Calculated properties

Within DFT-r2SCAN, Ga2Zr (space group Cmmm) is found to have a near-Fermi-level density of states (DOS, window half-width ≈ 0.2 eV) of 0.319 states/eV per atom. Within MACE-MPA-0+D3(BJ) (machine-learned potential), Cd2Mg2Se3Te(11-20) surface (space group R3m) (6.5 Å slab) is found to have a γ_surf of 0.49 J/m^2. CuAuRh2Sc4 (space group R-3m) was studied in HISS, where its calculated band gap Eg equals 0.00 eV. A neutral Se vacancy in TaMoS3Se (space group R3m) (24-atom cell, from the pure elements) was studied in SevenNet-l3i5 (machine-learned potential) (remark: doubtful: it includes the strain energy of another functional's geometry), where its formation enthalpy equals 2.20 eV. Sb incorporated on the P sublattice in monoclinic lithium barium phosphate (site fraction 1/6) was studied in DFT-r2SCAN (remark: doubtful: it includes the strain energy of another functional's geometry), where its substitution energy equals 6.08 eV. Within vdW-DF-C09, Bi incorporated on the vanadium sublattice in vanadium disulfide (space group P6_3mc) (site fraction 1/8) is found to have a substitution energy of 5.28 eV. Within HISS, the (11-20) surface of YCuP (space group P-6m2) (9.7 Å film) (remark: doubtful: it includes the strain energy of another functional's geometry) is found to have a γ_surf of 1.56 J/m^2. Within SCAN0, InHg2AgSeS3 (space group Cm) (remark: doubtful: it includes the strain energy of another functional's geometry) is found to have an energy of mixing ΔE_mix (reference states: AgHg2InS4 and AgHg2InSe4, both in space group I-42m) of 2.087 meV atom⁻¹. ordered Ba0.5Sr0.5(10-10) surface (space group P-3m1) (11.0 Å slab) was studied in DFT-HSE06 (remark: doubtful), where its near-Fermi-level density of states (DOS, window half-width ≈ 0.2 eV) equals 1.318 states/eV per atom. Within DFT-PBEsol, AlCoNb (space group Pnma) is found to have a calculated band gap Eg of 0.00 eV. Within DFT-r2SCAN, the (001) surface of Ti2Co7 (space group Fmmm) (5.8 Å film) (remark: doubtful) is found to have an electron work function of 4.67 eV. Within DFT (LDA), a 2D slab of ordered ZrSe0.5Te1.5 (space group P-3m1) (1-layer) is found to have an electron work function of 5.21 eV.